crystal & space group & experiment & theory & remark & formation enthalpy [eV/atom] \\
\hline
Mg6ZnAl & P4/mmm & - & mBEEF & doubtful: it includes the strain energy of another functional's geometry & 0.0 \\
ordered ZnS$_{0.5}$Se$_{0.5}$ & P3m1 & - & PET-MAD-S 1.6 (machine-learned potential) & - & -0.9 \\
Nb$_4$CrOsB$_4$ (niobium chromium osmium boride) & P4/m & - & RPA@PBEsol & doubtful: it includes the strain energy of another functional's geometry & -0.7 \\
Al7P2AsSb4 & R3m & - & DFT (r2SCAN) & - & -0.4 \\
GaHg$_2$AgSe$_2$S$_2$ & P1 & - & rVV10 & doubtful: it includes the strain energy of another functional's geometry & -0.3 \\
Pd-In compound PdIn$_2$ & I4/mcm & - & BLYP & - & -0.3 \\
Sc$_4$SbS$_2$ & Cmcm & - & DFT-PBEsol & - & -1.5 \\
InGaSe2 & P42/m & - & DFT (LDA) & - & -0.3 \\
Ta-Sn compound TaSn$_2$ & P6$_4$22 & - & hybrid DFT (HSE06) & - & 0.1 \\
Mg-Ir-Ag-In compound MgIrAgIn & P$\bar{4}$3m & - & DFT (LDA) & doubtful: it includes the strain energy of another functional's geometry & -0.2 \\
hexagonal SnMn$_3$ & P6$_3$/mmc & - & BEEF-vdW & - & 0.1 \\
In4N2PAs & P3m1 & - & DFT-PBEsol & - & 0.1 \\
C$_2$H$_4$P$_4$ & Cc & - & PET-OMAD-S (machine-learned potential) & doubtful: it includes the strain energy of another functional's geometry & 0.1 \\
C$_6$H$_9$AlF$_3$NO & P2$_1$/c & - & r2SCAN+D4 & doubtful: it includes the strain energy of another functional's geometry & -0.9 \\
niobium disulphide (NbS$_2$) & P6$_3$mc & NbS2 (phase not stated): formation enthalpy = -356 kJ/mol (298.15 K) & BEEF-vdW & - & -1.1 \\
NaZn$_2$AlSe$_4$ (sodium zinc aluminum selenide) & Aem2 & - & DFT (r2SCAN) & doubtful: it includes the strain energy of another functional's geometry & -1.0 \\
Ag$_2$GeSSe$_2$ & Cmc2$_1$ & - & DFT (r2SCAN) & - & -0.2 \\
BaSi4O9 & P-6c2 & - & LAK & doubtful: it includes the strain energy of another functional's geometry & -3.1 \\
ScHfP2 & R-3m & - & DFT (r2SCAN) & - & -1.6 \\
YGaF$_6$ (yttrium gallium fluoride) & Fm$\bar{3}$m & - & hybrid DFT (HSE06) & - & -3.6 \\
AuBiAs & P213 & - & WC & - & 0.1 \\
Y-Ag-Ga compound YAgGa & C2/m & - & SevenNet-0 (machine-learned potential) & - & -0.5 \\
AgSn$_5$Sb$_4$ (silver tin antimonide) & I4/mmm & - & DFT-PBEsol & - & 0.0 \\
MoSeTe & P1 & - & rev-vdW-DF2 & - & -0.4 \\